Within r2SCAN shifted to the HSE06 gap with spin–orbit coupling, Bi3ScS6 (space group P21/m) is found to have a long-wavelength refractive index of 3.41, a high-frequency dielectric constant ε∞ of 11.7, a refractive index at 589 nm of 4.17, a birefringence in the long-wavelength limit of 0.082, a birefringence Δn at 589 nm of 0.231 and a direct optical absorption onset E_onset at 1 μm⁻¹ of 1.40 eV.

Within DFT-r2SCAN, BaHf15O31 (space group P1) is found to have an electron effective mass mn* (density of states) of 13 m_e, an electron effective density of states (Nc) at 300 K of 1.1e+21 cm^-3, an energy offset of the second conduction band from the first of 0.17 eV, a mh of 4.9 m_e, a hole density-of-states effective mass of 4.1 m_e and a valence-band effective DOS at 300 K of 2.1e+20 cm^-3.

BaCu6Si2 (space group P4/mmm) was studied in DFT-r2SCAN, where its volume per atom equals 17 Å³/atom.

Y2Ag3AuAl4 (space group P-4m2) was studied in DFT-r2SCAN, where its reflectance dip wavelength equals 540 nm and its reflectivity at the dip equals 41 %.

PbOsO3 (space group Fd-3m) was studied in DFT-r2SCAN, where its volume per atom equals 14 Å³/atom.

Within r2SCAN+rVV10, CeOAt (space group P4/nmm) is found to have a magnitude of ms(Ce) with SOC of 0.92 μB.

SrPdPtSn2 (space group I-4m2) was studied in DFT-r2SCAN, where its Sn 5p orbital occupancy per atom equals 3.0 and its tin 5p band centre (filled states only, Fermi level at zero) equals -3.06 eV.

Within DFT-r2SCAN, TiNi5Ga2 (space group I4/mmm) is found to have an average partial charge on titanium by Bader partitioning of 1.46 e, an average partial charge on nickel by Bader partitioning of -0.40 e and an average partial charge on gallium by Bader partitioning of 0.28 e.

Within r2SCAN+rVV10, MgZnSn2As4 (space group I-4) is found to have an electron effective mass mn* (density of states) of 0.058 m_e, an electron effective density of states (Nc) at 300 K of 3.5e+17 cm^-3, an energy offset of the second conduction band from the first of 0.87 eV, a mh of 0.45 m_e, a hole density-of-states effective mass of 0.89 m_e and a valence-band effective DOS at 300 K of 2.1e+19 cm^-3.

Hf5ZnIn4 (space group P4/mmm) was studied in DFT-r2SCAN, where its bulk modulus K equals 109 GPa.

Within r2SCAN+rVV10, RbReCl6 (space group R-3) is found to have a plasma energy of 0.87 eV, a r.m.s. Fermi speed of 1.41 ×10⁵ m/s, a product of resistivity and mean free path of 97.4 ×10⁻¹⁶ Ω m², a smallest intraband plasma frequency of 0.67 eV, a largest principal plasma frequency of 0.95 eV and a resistivity × MFP along the best axis of 81.8 ×10⁻¹⁶ Ω m².

KAc2(IO6)(O2) (space group P2/m) was studied in DFT-r2SCAN, where its smallest oxygen–oxygen separation d_min equals 1.47 Å, its nearest-neighbour I–O distance equals 1.88 Å, its nearest-neighbour Ac–O distance equals 2.58 Å and its nearest-neighbour K–O distance equals 2.82 Å.

Within r2SCAN shifted to the HSE06 gap with spin–orbit coupling, Bi3GaSe6 (space group Cmc21) is found to have a refractive index na at 589 nm of 4.48, a nb(589 nm) of 4.42 and a RI at 589 nm (along c) of 4.32.

Within DFT-r2SCAN, Rh4ZnAl3 (space group I4/mmm) is found to have a density of states at the Fermi energy of 0.18 per eV per atom.

Within DFT-r2SCAN, ZrCuIn (space group P63mc) is found to have an absolute value of the nuclear quadrupole coupling constant of copper of 0.871 MHz, a position of the highest-frequency peak in the copper NQR spectrum of 0.436 MHz, an electric field gradient (EFG) Vzz at indium nuclei of 8.69 ×10²¹ V/m², an asymmetry parameter η of the In EFG tensor of 0.00, an absolute value of the nuclear quadrupole coupling constant of indium of 162 MHz and a position of the highest-frequency peak in the indium NQR spectrum of 27.0 MHz.

Rh4PtGa (space group Cmmm) was studied in DFT-r2SCAN, where its color coordinate L* equals 88, its CIELAB a* equals 0.00, its CIELAB b* equals 4 and its C* (CIELAB color) equals 4.